DFT results

r²SCAN run on Ga segregated at the Σ9 (221)[1-10] symmetric tilt grain boundary in fcc Cu, solute swapped for a Cu atom 0.5 Å from the plane of the boundary, one per 0.77 nm² of boundary area (remark: this method missed its lab check) finished: impurity segregation energy with respect to the substitutional position in bulk Cu (negative = attractive) = -0.10 eV
r²SCAN run on Pt at the Cu(111)‖3C-SiC(111) coincidence interface, SiC being Si-terminated, most compressed Cu site, solute density 1/0.72 nm⁻², coincidence cell 13:9, twist 13.9°, ε(SiC) = -1.4%, -1.4% (remark: not checked against measurements; an idealized interface, with no sites tried inside the SiC) finished: impurity segregation energy with respect to the substitutional position in bulk Cu (negative = attractive) = -0.02 eV
r²SCAN run on indium at the coincidence-lattice interface between Cu(111) and the N-terminated (000-1) face of wurtzite-structure AlN, substitutional at the most loosely packed Cu site, 0.72 nm² per solute, 13:9 supercell matching, rotation 13.9°, in-plane strain in AlN of -2.2% and -2.2% (remark: not checked against measurements; an idealized interface, with no sites tried inside the AlN; the cell's two interfaces act on each other across the thin layer) finished: impurity segregation energy with respect to the substitutional position in bulk Cu (negative = attractive) = -1.00 eV
r²SCAN run on Na at the Cu(111)/β-Si3N4(0001) coincidence interface, one solute per 0.50 nm² of interface, lattice-matched at 9:1 surface cells with a 0° twist, mismatch strain of -0.3% and -0.3% taken up by Si3N4 (remark: not checked against measurements; an idealized interface, with no sites tried inside the Si3N4) finished: minimum segregation energy over all sites, relative to a substitutional site in bulk Cu (negative if bound) = -1.37 eV